Calculated properties

Ge(111), with one H on each top Ge atom, Mo atom (in ClMoO2; bonded to 2 O and Cl, and to Ge of the surface) of the adsorbed product of the step Ge-H* + MoO2Cl2 → Ge-MoO2Cl* + HCl, coverage 0.80 per nm² by r2SCAN+rVV10 (remark: the product may have lower forms) → internuclear distance of the molybdenum-oxygen bond 1.69 Å, internuclear distance of the molybdenum-chlorine bond 2.26 Å, interatomic distance of the Mo-Ge bond (adsorbate to substrate) 2.57 Å, z coordinate relative to the highest non-hydrogen atom of the slab without adsorbate 2.5 Å